Calculated properties

Substitutional tantalum in Si (q = -1, S = 2/2, without phonon–carrier scattering, n_def = 1×10²⁰ cm⁻³) was studied in HSE06 (partly with r2SCAN force constants) + T-matrix and Boltzmann transport (remark: the same calculation in r2SCAN missed its lab check on dopants that give free carriers; leaves out scattering by the defect's spin or reorientation; from a small supercell, whose images affect the defect strongly), where its mean phonon-defect scattering rate (1 THz) equals 1.5 ns⁻¹, its mean phonon-defect scattering rate (1.5 THz) equals 23 ns⁻¹, its mean phonon-defect scattering rate (2 THz) equals 820 ns⁻¹, its mean phonon-defect scattering rate (3 THz) equals 77 ns⁻¹, its mean phonon-defect scattering rate (4 THz) equals 190 ns⁻¹ and its mean phonon-defect scattering rate (6 THz) equals 130 ns⁻¹. Within HSE06 (partly with r2SCAN force constants) + T-matrix and Boltzmann transport, a phosphorus dopant on a magnesium site in MgO (q = +1, defect density 1×10²⁰ cm⁻³, without phonon-carrier scattering) (remark: the same calculation in r2SCAN missed its lab check on dopants that give free carriers; the defect's scattering is probably a little low) is found to have a mean phonon-defect scattering rate (2 THz) of 0.92 ns⁻¹, a mean phonon-defect scattering rate (3 THz) of 4.8 ns⁻¹, a mean phonon-defect scattering rate (4 THz) of 15 ns⁻¹, a mean phonon-defect scattering rate (6 THz) of 140 ns⁻¹, a mean phonon-defect scattering rate (8 THz) of 150 ns⁻¹ and a mean phonon-defect scattering rate (12 THz) of 190 ns⁻¹. A tantalum dopant on a zinc site in ZnO (q = +3, defect density 1×10²⁰ cm⁻³, without phonon-carrier scattering) was studied in r2SCAN + T-matrix and Boltzmann transport (remark: this method missed its lab check on dopants that give free carriers; the defect's scattering is probably a little low), where its mean phonon-defect scattering rate (1.5 THz) equals 69 ns⁻¹, its mean phonon-defect scattering rate (2 THz) equals 46 ns⁻¹, its mean phonon-defect scattering rate (3 THz) equals 120 ns⁻¹ and its mean phonon-defect scattering rate (4 THz) equals 110 ns⁻¹. An yttrium dopant on a carbon site in 3C-SiC (space group F-43m) (off-centre Y configuration, q = +3, n_def = 1 × 10^20 cm^-3, phonon–electron scattering omitted) was studied in r2SCAN + T-matrix and Boltzmann transport (remark: this method missed its lab check on dopants that give free carriers; the defect's scattering is probably a little low), where its mean phonon-defect scattering rate (2 THz) equals 2.9 ns⁻¹, its mean phonon-defect scattering rate (3 THz) equals 380 ns⁻¹, its mean phonon-defect scattering rate (4 THz) equals 50 ns⁻¹, its mean phonon-defect scattering rate (6 THz) equals 130 ns⁻¹, its mean phonon-defect scattering rate (8 THz) equals 210 ns⁻¹ and its mean phonon-defect scattering rate (12 THz) equals 180 ns⁻¹. Within HSE06 (partly with r2SCAN force constants) + T-matrix and Boltzmann transport, an iron dopant on a gallium site in GaAs (neutral charge state, spin moment 5 μ_B, defect density 1×10²⁰ cm⁻³) (remark: the same calculation in r2SCAN missed its lab check; leaves out scattering by the defect's spin or reorientation; the change in the bonds probably reaches beyond the atoms calculated) is found to have a mean phonon-defect scattering rate (0.5 THz) of 0.019 ns⁻¹, a mean phonon-defect scattering rate (1 THz) of 0.35 ns⁻¹, a mean phonon-defect scattering rate (1.5 THz) of 2.3 ns⁻¹, a mean phonon-defect scattering rate (2 THz) of 14 ns⁻¹, a mean phonon-defect scattering rate (3 THz) of 16 ns⁻¹ and a mean phonon-defect scattering rate (4 THz) of 2.8 ns⁻¹. Within HSE06 (partly with r2SCAN force constants) + T-matrix and Boltzmann transport, a carbon dopant on a gallium site in alpha-Ga2O3 (off-centre C configuration, q = +1, n_def = 1 × 10^20 cm^-3, phonon–electron scattering omitted) (remark: the same calculation in r2SCAN missed its lab check on dopants that give free carriers; the defect's scattering is probably a little low) is found to have a mean phonon-defect scattering rate (1.5 THz) of 6.7 ns⁻¹, a mean phonon-defect scattering rate (2 THz) of 21 ns⁻¹, a mean phonon-defect scattering rate (3 THz) of 100 ns⁻¹, a mean phonon-defect scattering rate (4 THz) of 140 ns⁻¹, a mean phonon-defect scattering rate (6 THz) of 150 ns⁻¹ and a mean phonon-defect scattering rate (8 THz) of 180 ns⁻¹. Substitutional sulfur in C (space group Fd-3m) (q = +1, S = 1/2, n_def = 1 × 10²⁰ cm⁻³, no scattering by free electrons or holes) was studied in r2SCAN + T-matrix and Boltzmann transport (remark: this method missed its lab check on dopants that give free carriers; leaves out scattering by the defect's spin or reorientation), where its mean phonon-defect scattering rate (4 THz) equals 0.87 ns⁻¹, its mean phonon-defect scattering rate (6 THz) equals 5.3 ns⁻¹, its mean phonon-defect scattering rate (8 THz) equals 23 ns⁻¹, its mean phonon-defect scattering rate (12 THz) equals 270 ns⁻¹, its mean phonon-defect scattering rate (16 THz) equals 240 ns⁻¹ and its mean phonon-defect scattering rate (24 THz) equals 120 ns⁻¹. Within PBEsol (partly with r2SCAN force constants) + T-matrix and Boltzmann transport, a sulfur dopant on an arsenic site in InAs (q = +1, defect density 1×10²⁰ cm⁻³, without phonon-carrier scattering) (remark: the same calculation in r2SCAN missed its lab check on dopants that give free carriers; the defect's scattering is probably a little low; the host's gap nearly or wholly closes in this functional) is found to have a mean phonon-defect scattering rate (0.5 THz) of 0.015 ns⁻¹, a mean phonon-defect scattering rate (1 THz) of 0.78 ns⁻¹, a mean phonon-defect scattering rate (1.5 THz) of 24 ns⁻¹ and a mean phonon-defect scattering rate (2 THz) of 18 ns⁻¹. A phosphorus dopant on an aluminum site in α-Al2O3 (space group R-3c) (q = +2, defect density 1×10²⁰ cm⁻³, without phonon-carrier scattering) was studied in PBEsol (partly with r2SCAN force constants) + T-matrix and Boltzmann transport (remark: the same calculation in r2SCAN missed its lab check on dopants that give free carriers; the defect's scattering is probably a little low), where its mean phonon-defect scattering rate (2 THz) equals 0.18 ns⁻¹, its mean phonon-defect scattering rate (3 THz) equals 1.1 ns⁻¹, its mean phonon-defect scattering rate (4 THz) equals 4.3 ns⁻¹, its mean phonon-defect scattering rate (6 THz) equals 68 ns⁻¹, its mean phonon-defect scattering rate (8 THz) equals 97 ns⁻¹ and its mean phonon-defect scattering rate (12 THz) equals 130 ns⁻¹. Within r2SCAN + T-matrix and Boltzmann transport, a molybdenum dopant on an aluminum site in AlN (q = +1, S = 2/2, without phonon–carrier scattering, n_def = 1×10²⁰ cm⁻³) (remark: this method missed its lab check on dopants that give free carriers; the defect's scattering is probably a little low; leaves out scattering by the defect's spin or reorientation) is found to have a mean phonon-defect scattering rate (2 THz) of 2.9 ns⁻¹, a mean phonon-defect scattering rate (3 THz) of 210 ns⁻¹, a mean phonon-defect scattering rate (4 THz) of 140 ns⁻¹, a mean phonon-defect scattering rate (6 THz) of 110 ns⁻¹, a mean phonon-defect scattering rate (8 THz) of 81 ns⁻¹ and a mean phonon-defect scattering rate (12 THz) of 78 ns⁻¹. Within PBEsol (partly with r2SCAN force constants) + T-matrix and Boltzmann transport, interstitial Al in zinc-blende InP (space group F-43m) (charge +3, no free-carrier scattering, 1e20 defects/cm³) (remark: the same calculation in r2SCAN missed its lab check on dopants that give free carriers; the defect's scattering is probably a little low) is found to have a mean phonon-defect scattering rate (0.5 THz) of 0.020 ns⁻¹, a mean phonon-defect scattering rate (1 THz) of 1.4 ns⁻¹, a mean phonon-defect scattering rate (1.5 THz) of 60 ns⁻¹, a mean phonon-defect scattering rate (2 THz) of 81 ns⁻¹ and a mean phonon-defect scattering rate (3 THz) of 110 ns⁻¹. S on Ge's site in diamond-cubic Ge (space group Fd-3m) (charge +1, 1 unpaired electron, no free-carrier scattering, 1e20 defects/cm³) was studied in PBEsol (partly with r2SCAN force constants) + T-matrix and Boltzmann transport (remark: the same calculation in r2SCAN missed its lab check on dopants that give free carriers; leaves out scattering by the defect's spin or reorientation; from a small supercell, whose images affect the defect strongly; the host's gap nearly or wholly closes in this functional; sensitive to a small gap between the defect's levels), where its mean phonon-defect scattering rate (0.5 THz) equals 0.11 ns⁻¹, its mean phonon-defect scattering rate (1 THz) equals 2.2 ns⁻¹, its mean phonon-defect scattering rate (1.5 THz) equals 20 ns⁻¹, its mean phonon-defect scattering rate (2 THz) equals 48 ns⁻¹, its mean phonon-defect scattering rate (3 THz) equals 26 ns⁻¹ and its mean phonon-defect scattering rate (4 THz) equals 24 ns⁻¹. A hydrogen dopant on an oxygen site in monoclinic HfO2 (space group P2_1/c) (threefold-coordinated O site, charge state -1, H displaced off-site on relaxation, free-carrier scattering neglected, defect concentration 1×10²⁰ cm⁻³) was studied in r2SCAN + T-matrix and Boltzmann transport (remark: this method missed its lab check on dopants that give free carriers; the defect's scattering is probably a little low; the change in the bonds probably reaches beyond the atoms calculated; the host's anharmonic force constants fit less well than usual), where its mean phonon-defect scattering rate (1.5 THz) equals 9.5 ns⁻¹, its mean phonon-defect scattering rate (2 THz) equals 60 ns⁻¹, its mean phonon-defect scattering rate (3 THz) equals 85 ns⁻¹, its mean phonon-defect scattering rate (4 THz) equals 71 ns⁻¹, its mean phonon-defect scattering rate (6 THz) equals 73 ns⁻¹ and its mean phonon-defect scattering rate (8 THz) equals 89 ns⁻¹. Within r2SCAN + T-matrix and Boltzmann transport, a phosphorus dopant on a tin site in tetragonal rutile SnO2 (q = +1, defect density 1×10²⁰ cm⁻³, without phonon-carrier scattering) (remark: this method missed its lab check on dopants that give free carriers; the defect's scattering is probably a little low) is found to have a mean phonon-defect scattering rate (1.5 THz) of 0.95 ns⁻¹, a mean phonon-defect scattering rate (2 THz) of 3.1 ns⁻¹, a mean phonon-defect scattering rate (3 THz) of 31 ns⁻¹, a mean phonon-defect scattering rate (4 THz) of 67 ns⁻¹, a mean phonon-defect scattering rate (6 THz) of 100 ns⁻¹ and a mean phonon-defect scattering rate (8 THz) of 120 ns⁻¹. A carbon dopant on a phosphorus site in zincblende AlP (q = -1, defect density 1×10²⁰ cm⁻³, without phonon-carrier scattering) was studied in HSE06 (partly with r2SCAN force constants) + T-matrix and Boltzmann transport (remark: the same calculation in r2SCAN missed its lab check on dopants that give free carriers; the defect's scattering is probably a little low), where its mean phonon-defect scattering rate (1 THz) equals 0.035 ns⁻¹, its mean phonon-defect scattering rate (1.5 THz) equals 0.22 ns⁻¹, its mean phonon-defect scattering rate (2 THz) equals 0.87 ns⁻¹, its mean phonon-defect scattering rate (3 THz) equals 7.2 ns⁻¹, its mean phonon-defect scattering rate (4 THz) equals 36 ns⁻¹ and its mean phonon-defect scattering rate (6 THz) equals 130 ns⁻¹. Within r2SCAN + T-matrix and Boltzmann transport, an interstitial boron atom in β-Si3N4 (q = +1, defect density 1×10²⁰ cm⁻³, without phonon-carrier scattering) (remark: this method missed its lab check on dopants that give free carriers; the defect's scattering is probably a little low; this method makes the pure crystal's conductivity far too high) is found to have a mean phonon-defect scattering rate (2 THz) of 0.79 ns⁻¹, a mean phonon-defect scattering rate (3 THz) of 13 ns⁻¹, a mean phonon-defect scattering rate (4 THz) of 14 ns⁻¹, a mean phonon-defect scattering rate (6 THz) of 110 ns⁻¹, a mean phonon-defect scattering rate (8 THz) of 100 ns⁻¹ and a mean phonon-defect scattering rate (12 THz) of 120 ns⁻¹. Within PBEsol (partly with r2SCAN force constants) + T-matrix and Boltzmann transport, a chromium dopant on an indium site in ZnInGaO4 (space group R3m) (1×10²⁰ neutral defects per cm³, each with 3 unpaired electrons, host modeled as ordered) (remark: the same calculation in r2SCAN missed its lab check; leaves out scattering by the defect's spin or reorientation; the real, disordered material conducts heat much less well) is found to have a mean phonon-defect scattering rate (0.5 THz) of 0.0075 ns⁻¹, a mean phonon-defect scattering rate (1 THz) of 0.12 ns⁻¹, a mean phonon-defect scattering rate (1.5 THz) of 0.69 ns⁻¹, a mean phonon-defect scattering rate (2 THz) of 1.7 ns⁻¹, a mean phonon-defect scattering rate (3 THz) of 15 ns⁻¹ and a mean phonon-defect scattering rate (4 THz) of 37 ns⁻¹. H on O's site in wurtzite BeO (space group P63mc) (charge +1, no free-carrier scattering, 1e20 defects/cm³) was studied in PBEsol (partly with r2SCAN force constants) + T-matrix and Boltzmann transport (remark: the same calculation in r2SCAN missed its lab check on dopants that give free carriers; the defect's scattering is probably a little low), where its mean phonon-defect scattering rate (3 THz) equals 0.74 ns⁻¹, its mean phonon-defect scattering rate (4 THz) equals 2.7 ns⁻¹, its mean phonon-defect scattering rate (6 THz) equals 51 ns⁻¹, its mean phonon-defect scattering rate (8 THz) equals 79 ns⁻¹, its mean phonon-defect scattering rate (12 THz) equals 90 ns⁻¹ and its mean phonon-defect scattering rate (16 THz) equals 100 ns⁻¹. Within HSE06 (partly with r2SCAN force constants) + T-matrix and Boltzmann transport, Fe on Al's site in zinc-blende AlAs (space group F-43m) (neutral, 5 unpaired electrons, 1e20 defects/cm³) (remark: the same calculation in r2SCAN missed its lab check; leaves out scattering by the defect's spin or reorientation) is found to have a mean phonon-defect scattering rate (0.5 THz) of 0.015 ns⁻¹, a mean phonon-defect scattering rate (1 THz) of 0.27 ns⁻¹, a mean phonon-defect scattering rate (1.5 THz) of 1.8 ns⁻¹, a mean phonon-defect scattering rate (2 THz) of 9.8 ns⁻¹, a mean phonon-defect scattering rate (3 THz) of 42 ns⁻¹ and a mean phonon-defect scattering rate (4 THz) of 38 ns⁻¹. Within HSE06 (partly with r2SCAN force constants) + T-matrix and Boltzmann transport, an iron dopant on an indium site in bixbyite In2O3 (space group Ia-3) (In site with S6 symmetry, neutral charge state, 5 unpaired electrons, defect concentration 1×10²⁰ cm⁻³) (remark: the same calculation in r2SCAN missed its lab check; leaves out scattering by the defect's spin or reorientation) is found to have a mean phonon-defect scattering rate (0.5 THz) of 0.0050 ns⁻¹, a mean phonon-defect scattering rate (1 THz) of 0.080 ns⁻¹, a mean phonon-defect scattering rate (1.5 THz) of 0.42 ns⁻¹, a mean phonon-defect scattering rate (2 THz) of 1.4 ns⁻¹, a mean phonon-defect scattering rate (3 THz) of 15 ns⁻¹ and a mean phonon-defect scattering rate (4 THz) of 20 ns⁻¹. Within r2SCAN + T-matrix and Boltzmann transport, As on B's site in zinc-blende BP (space group F-43m) (charge +2, no free-carrier scattering, 1e20 defects/cm³) (remark: this method missed its lab check on dopants that give free carriers) is found to have a mean phonon-defect scattering rate (1.5 THz) of 0.18 ns⁻¹, a mean phonon-defect scattering rate (2 THz) of 0.64 ns⁻¹, a mean phonon-defect scattering rate (3 THz) of 5.0 ns⁻¹, a mean phonon-defect scattering rate (4 THz) of 40 ns⁻¹, a mean phonon-defect scattering rate (6 THz) of 170 ns⁻¹ and a mean phonon-defect scattering rate (8 THz) of 100 ns⁻¹. Within PBEsol (partly with r2SCAN force constants) + T-matrix and Boltzmann transport, a zinc dopant on an aluminum site in AlSb (q = -1, defect density 1×10²⁰ cm⁻³, without phonon-carrier scattering) (remark: the same calculation in r2SCAN missed its lab check on dopants that give free carriers; the defect's scattering is probably a little low) is found to have a mean phonon-defect scattering rate (0.5 THz) of 0.014 ns⁻¹, a mean phonon-defect scattering rate (1 THz) of 0.53 ns⁻¹, a mean phonon-defect scattering rate (1.5 THz) of 24 ns⁻¹, a mean phonon-defect scattering rate (2 THz) of 22 ns⁻¹ and a mean phonon-defect scattering rate (3 THz) of 6.0 ns⁻¹. An interstitial aluminum atom in cubic BAs (space group F-43m) (q = +1, defect density 1×10²⁰ cm⁻³, without phonon-carrier scattering) was studied in HSE06 (partly with r2SCAN force constants) + T-matrix and Boltzmann transport (remark: the same calculation in r2SCAN missed its lab check on dopants that give free carriers; rough, as its electronic state depends on the k-points; the force constants are rough), where its mean phonon-defect scattering rate (1.5 THz) equals 0.44 ns⁻¹, its mean phonon-defect scattering rate (2 THz) equals 1.6 ns⁻¹, its mean phonon-defect scattering rate (3 THz) equals 13 ns⁻¹, its mean phonon-defect scattering rate (4 THz) equals 90 ns⁻¹, its mean phonon-defect scattering rate (6 THz) equals 110 ns⁻¹ and its mean phonon-defect scattering rate (8 THz) equals 91 ns⁻¹. Within HSE06 (partly with r2SCAN force constants) + T-matrix and Boltzmann transport, an interstitial oxygen atom in c-BN (1 × 10²⁰ neutral defects per cubic centimeter) (remark: the same calculation in r2SCAN missed its lab check; from a small supercell, whose images affect the defect strongly) is found to have a mean phonon-defect scattering rate (3 THz) of 0.20 ns⁻¹, a mean phonon-defect scattering rate (4 THz) of 0.75 ns⁻¹, a mean phonon-defect scattering rate (6 THz) of 8.3 ns⁻¹, a mean phonon-defect scattering rate (8 THz) of 170 ns⁻¹, a mean phonon-defect scattering rate (12 THz) of 95 ns⁻¹ and a mean phonon-defect scattering rate (16 THz) of 100 ns⁻¹.